First-principles data

| compound | symmetry | theory | density of states N(E) averaged over approximately EF ± 0.4 eV [states/eV per atom] |
|---|---|---|---|
| monoclinic In6S2Te7 | C2/m, #12 | PBEsol | 0.327 |